First-principles data

In3Ni2Y3 (10-10) (space group P-62m), terminated by a half layer of YIn over In by DFT-r2SCAN -> work function 3.82 eV
Nb5B6 (021) (space group Cmmm), terminated by Nb over Nb, Nb and B by DFT-r2SCAN -> work function 3.52 eV
Sc5SbTe5 (20-1) (space group C2/m), terminated by Sc3SbTe2 over Sc2Te3 by r²SCAN+rVV10 -> work function 3.64 eV
Mn13Si3 (100) (space group P4mm), terminated by Mn2Si2 over 4 Mn by DFT-r2SCAN -> work function 3.88 eV
Fe2Sc3Si3 (001) (space group Cmcm), terminated by ScSi over Sc by DFT-r2SCAN -> work function 3.55 eV
Ba2NiOsO6 (space group Fm-3m), (100) surface, ending in half a plane of Ba2O2 over NiOsO4 by DFT-r2SCAN -> work function 2.31 eV
inverse Heusler CoFe2Ge (111), terminated by Fe over Ge by DFT-r2SCAN -> work function 3.61 eV
V3CaSb4 (011) (space group Fmmm), terminated by Sb over Sb and V by DFT-r2SCAN -> work function 4.38 eV
La3Y4S8 (space group C2/m), (20-1) surface, ending in La2YS4 over LaY3S4 by DFT-r2SCAN -> work function 2.10 eV
Ta3Ge (110) (space group P42/n), terminated by Ta over Ta and TaGe by DFT-r2SCAN -> work function 3.74 eV
Mn3Ba2As2O2 (112) (space group I4/mmm), terminated by Ba over As by DFT-r2SCAN -> work function 2.89 eV
pyrochlore Ru2Yb2O7 (110), terminated by a half layer of O over YbRu by DFT-r2SCAN -> work function 3.71 eV
TaZrSr2O6 (001) (space group C2/m), terminated by a half layer of Ta over 2 O by DFT-r2SCAN -> work function 2.45 eV
YNiP (space group P63/mmc), (10-10) surface, ending in half a plane of Y over NiP by DFT-r2SCAN -> work function 2.88 eV
NbN (103) (space group I41md), terminated by Nb over NbN by DFT-r2SCAN -> work function 4.45 eV [experiment: NbN (phase not stated): work function = 3.92 eV]
W2MnB2 (space group P4/mbm), (100) surface, ending in half a plane of Mn over B by DFT-r2SCAN -> work function 4.33 eV